Simulation summary

r2SCAN meta-GGA predicts that a Ga atom (bonded to 5 O; 3.31 Å from the defect) at interstitial H (charge -1; as H on metal; nearest metals In at 1.8 Å, Ga at 2.4 Å, Ga at 2.9 Å, In at 2.9 Å and Zn at 3.0 Å) in amorphous In-Ga-Zn oxide (In:Ga:Zn = 3:2:1) (remark: not checked against measurements; a learned potential made the glass; usually not the lowest form at this charge; without the cell's charged background, about 0.2 eV higher per unit of positive charge; with the core hole its sign may differ) has an initial-state gallium 1s core-electron binding energy minus its mean value in the film without defects of -0.40 eV and a Ga 1s BE shift (initial state only, same atom, defective minus pristine) of 0.04 eV.
HISS gives substitutional Pd on the Cd site (Pd_Cd) in zinc-blende CdTe (space group F4̄3m, No. 216) (spin magnetic moments of 2 and 1 μB in charge states 0 and -1, respectively) (remark: such barriers missed their lab check, and real ones can be far lower) an electron capture barrier from Marcus theory (initial charge state 0) of 0.88 eV and a Marcus barrier height for hole trapping at the defect with charge -1 of 0.33 eV.
r2SCAN meta-GGA predicts that cleavage on the (110) plane of cubic SrF₂ (space group Fm3̄m, No. 225) (fluorite phase, cleavage across a 2.05 Å interlayer gap, exposing strontium and fluorine on each face) has a dangling-bond density of the as-cut surface of 33.8 per nm² and a constrained (uniaxial-strain) modulus M normal to the plane of 121 GPa.
HSE06 on r2SCAN geometries predicts that a Ga atom (bonded to 4 O; to 5 O without the defect; 2.29 Å from the defect) at an O vacancy (charge +2; the missing O was bonded to 2 In and 2 Ga; nearest metals Ga at 2.2 Å, Ga at 2.3 Å, In at 2.3 Å, In at 2.4 Å and Ga at 3.6 Å) in amorphous In-Ga mixed oxide with a molar In-to-Ga ratio of 3:1 (remark: such values missed their lab check; a learned potential made the glass) has a ⁷¹Ga NMR quadrupolar coupling parameter C_Q of 22.8 MHz.
RPBE predicts that cubic BAs (space group F4̄3m, No. 216) ((111)[11̄0] shear loading, all other σij = 0) (remark: the same calculation in r2SCAN missed its lab check) has a τ_ideal (true shear stress, first peak) of 20.0 GPa.
rev-vdW-DF2 gives the reaction Co(acac)3* → Co(CH3C(O)CHC(CH2)O)(acac)2* + H* on Co/Si-terminated CoSi(100) precovered with 5.1 Cl per nm² (1.56 nm² cell, acac: acetylacetonate) (remark: this method missed its lab check on clean surfaces' barriers) an Ea from the adsorbed reactant of 1.75 eV and a transition-state energy referenced to the vapour-phase reactant of 1.06 eV.
r2SCAN+rVV10 predicts that hexagonal BN (space group P6₃/mmc, No. 194) (layered hexagonal structure, (0001)[21̄1̄0] shear, other stresses relaxed) has an ε⊥ (normal to the slip plane) at shear strain γ = 14% of 1.1 %.
r2SCAN meta-GGA gives O vacancy with added S near the amorphous La₂O₃/amorphous SiO₂ interface (depth in a-La₂O₃ = 1.8 Å, relative to interface 1) (remark: one site in one model; the defect moves or rebonds away from this site; a lower structure may be missing; includes a wider rearrangement of the stack; its depth differs with its charge; not checked against measurements) a binding energy with respect to atomic S (positive = exothermic binding) at EF = EV + Eg/2 of amorphous La₂O₃ of 4.62 eV.
HSE06 on r2SCAN geometries predicts that an O atom (bonded to 1 In and 2 Ga; 2.61 Å from the defect) at an O vacancy with one H 3.1 Å away (charge -1; as H on metal; the missing O was bonded to 1 In, 2 Ga and 1 Zn; the metals nearest to the vacant site are Zn at 1.6 Å, In at 2.0 Å, Ga at 2.3 Å, In at 3.2 Å and Ga at 3.4 Å) in low-density a-InGaZnO₄ model with ρ = 5.24 g·cm⁻³ (remark: such values missed their lab check; a learned potential made the glass; it may ionize in a larger cell; metals trap two of the electrons, and in HSE06 such forms are almost never as stable as charge +1; the sign means little, as η is near 1) has a ¹⁷O quadrupole coupling constant (C_Q) of 4.97 MHz.
r2SCAN+rVV10//rev-vdW-DF2 predicts that the surface reaction MoCl₅* + SiI₃* → MoCl₄* + SiClI₃* on an Mo/Si-terminated (110) slab of tetragonal MoSi₂ (remark: this method puts whole depositions too far uphill) has a ΔrE for separately adsorbed species of -0.04 eV.
G0W0@ωB97X-D3(BJ)//ωB97X-D3(BJ) gives gaseous TeF4 (name: tellurium tetrafluoride) (remark: not checked against measurements) a binding energy of occupied level 2 counted down from the HOMO, degenerate levels counted once of 14.8 eV, a binding energy of occupied level 3 counted down from the HOMO, degenerate levels counted once of 15.2 eV, a binding energy of occupied level 4 counted down from the HOMO, degenerate levels counted once of 16.3 eV, a binding energy of occupied level 5 counted down from the HOMO, degenerate levels counted once of 16.9 eV, a binding energy of occupied level 6 counted down from the HOMO, degenerate levels counted once of 17.7 eV and a binding energy of occupied level 7 counted down from the HOMO, degenerate levels counted once of 18.3 eV.
r2SCAN+rVV10 gives a shorted capacitor of polar (Pca21) Hf0.5Zr0.5O2 (001) between W(110) electrodes (8 cation planes thick, ordered alloy, bcc W strained to fit the film, abrupt single-domain model, polarization counted from cubic fluorite) (remark: this method missed its lab check; includes any change in the interface's bonding) a Φn(P away from electrode) − Φn(P toward electrode) of -0.48 eV and a λ_eff of the electrode/film interface of -0.035 Å.
r2SCAN+rVV10 predicts that the etch step H(g) → H (on the site's own Ge), with the surface's Ge-Ge (the named bond) parted (the first reaction of H• near the Ge-Ge back bond of (*Ge)2GeH2; once the site has reacted with 1 H2) on Ge(111), with one H on each top Ge atom (1.25 nm² cell) (remark: not checked against measurements) has a reaction energy ΔEr (product relative to isolated reactants) of -1.33 eV.
r2SCAN meta-GGA predicts that interstitial B diffusion in cubic Ta (space group Im3̄m, No. 229) (remark: this method missed its lab check on diffusivities) has a migration energy for three-dimensional diffusion excluding zero-point energy of 1.02 eV and a migration energy for three-dimensional diffusion including zero-point energy of 0.99 eV.
ωB97M-V/C-PCM//B3LYP-D4 gives the breaking of the Si-O bond of Si(NH₂)(OH)₂-OSiH₃ by a pair of HF in water (silicon oxynitride cluster model) (1 M pre-complexed etchant, +3 explicit H2O, associative route) (remark: this method missed its lab check; the change with temperature is unreliable; probably overstates the barrier, as another protonated group would leave first) a log10 of the Eyring rate constant per bond (s⁻¹) at 80 °C and 1 M preassociated etchant of 5.8.
DFT (PBEsol) gives a 6-atom rhenium nucleus on the graphene surface (lowest-energy geometry found, no chemical reaction with the support) (remark: the same calculation in r2SCAN+rVV10 missed its lab check) an island binding energy per atom with respect to well-separated adatoms (> 0 if bound) of 4.56 eV and an E_(N−1) + E1 − EN (adsorbed clusters and isolated adatom) of 6.56 eV.
transition-state theory on rev-vdW-DF2//r2SCAN+rVV10 predicts that the reaction H(g) + CH3* → CH4(g) (abstraction by a radical) at a surface C atom at a step's edge on stepped (0001) surface of 4H-SiC (bilayer step height), all other surface sites capped by H (neighbouring C atom carrying H, lateral cell area 2.62 nm²) (remark: r2SCAN+rVV10 missed its lab check on barriers) has a log10 of the rate in s⁻¹ per unoccupied site for gas-phase reactant at 1 Torr crossing the barrier at 1100 °C of 2.5, a log10 of the rate in s⁻¹ per unoccupied site for gas-phase reactant at 1 Torr crossing the barrier at 1350 °C of 2.9 and a log10 of the rate in s⁻¹ per unoccupied site for gas-phase reactant at 1 Torr crossing the barrier at 1600 °C of 3.3.
r2SCAN ΔSCF on r2SCAN+rVV10 geometries predicts that a surface Si atom (bonded to 4 Ni and Si, and to Ru of the adsorbate; 0.2 Å above the adsorbate-free surface's top heavy atom; one of 2 alike) beside intact adsorbed Ru(EtCp)2 on bare, unpassivated NiSi(010) (space group No. 62, Pnma setting, b shortest) (coverage 0.44 × 10¹⁴ cm⁻²) (remark: its lab check passed, but had no case like this; the thin slab distorts; the surface is metastable, as it has a lower form; partly dissociated, with a bond stretched by over 18%) has a Si 2p3/2 core-level binding energy (CLBE, Fermi-level reference, aligned to one measured peak) of 99.08 eV, an EB(Si 2p3/2) − EB(substrate Si 2p3/2) of -0.48 eV, an initial-state term of ΔEB(Si 2p3/2) relative to the substrate line of -0.46 eV and a final-state (screening) contribution to the Si 2p3/2 binding energy shift from the substrate line of -0.02 eV.
LAK on r2SCAN+rVV10 geometries predicts that iron-doped 2H-MoSe₂ (P63/mmc) at a doping level of 6.7×10²⁰ atoms/cm³ (4.17% Mo-site substitution) (bulk layered crystal, periodic neutral dopants, undoped r2SCAN+rVV10 lattice, site symmetry mm2, no SOC) (remark: not checked against measurements; another form is close in energy, and other methods may prefer it) has a shift due to doping of the lowest-energy majority-spin level arising from the splitting of the valence band maximum (VBM) of -0.332 eV, a share of the majority-spin VBM spectral weight carried by the lowest split level of 25 %, an energy shift on doping of the second-lowest component of the split valence band maximum in the majority-spin channel of 0.044 eV and a majority-spin spectral weight carried by the second-lowest level arising from the splitting of the valence band maximum (VBM) of 67 %.
r2SCAN meta-GGA gives silicon dangling bond backed by one germanium, one oxygen and one silicon atom near the interface of HfO₂/SiO₂ on Si₀.₅Ge₀.₅(001) strained to the silicon lattice (0.4 Å into the Si0.5Ge0.5 from interface 4, the lower (001) face of Si0.5Ge0.5 against SiO2, total charge 0, reaction: Si-H + H2O → Si-OH + H2) (remark: one path at one site in one model; the products have a lower arrangement; not checked against measurements) a barrier height for the reverse reaction of 1.43 eV and a reaction energy, ΔE of 0.95 eV.
optB88-vdW//rev-vdW-DF2 gives on-surface decomposition of Al(CH₃CH(CH₂)CH₃)2Cl* to Al(CH₃CH(CH₂)CH₃)2* and Cl* on D0₂₃ ZrAl₃(110) with Al termination (remark: the same calculation in rev-vdW-DF2 missed its lab check) an Ea from the adsorbed reactant of 0.13 eV and a transition-state energy referenced to the vapour-phase reactant of -1.54 eV.
B2GP-PLYP-D3(BJ)//ωB97X-D3(BJ) gives gaseous SbCl2(OiPr) (name: dichloro(isopropoxo)antimony) (remark: not checked against measurements) a first vertical ionization energy of 10.45 eV, an EA (adiabatic) of 1.44 eV and a negative-ion vertical detachment energy of 3.22 eV.
r2SCAN+rVV10//rev-vdW-DF2 gives the reaction (CH3)2NNH2* → CH3N(CH2)NH2* + H* on Ru(0001) precovered with 4.9 C2H5 per nm² (1.02 nm² cell) (remark: the same calculation in rev-vdW-DF2 missed its lab check on clean surfaces' barriers; the layer has a lower arrangement that the search missed; the search may have missed a lower arrangement of the layer) an Ea from the adsorbed reactant of 0.78 eV and a transition-state energy relative to that on the clean surface, both referenced to the gas phase of 1.21 eV.
ωB97M-V/SMD//B3LYP-D4 with no outer waters gives the aqueous equilibrium [Cu(H2PO4)2(H2O)4] + H2PO4⁻ ⇌ [Cu(H2PO4)3(H2O)2]⁻ + 2 H2O (ligand, in any protonation state: phosphate) (remark: this method missed its lab check; the method's mean absolute error on like measurements is 9.3 log units) a log K for binding at 25 °C of 5.2 and a standard-state reaction Gibbs free energy (25 °C) of -29.8 kJ mol⁻¹.